DFT results

compound & space group & functional & remark & E_f [eV per atom] \\
\hline
trigonal Ti6O & P-31m & HSE & - & -0.86 \\
Ga7P2AsSb4 & R3m & GGA-PBEsol & - & -0.16 \\
Pb4MgS2Se3 & R-3m & BEEF-vdW & doubtful: it includes the strain energy of another functional's geometry & -0.71 \\
monoclinic ordered Ba0.5Sr0.5Ge2 & P2/m & r²SCAN & - & -0.59 \\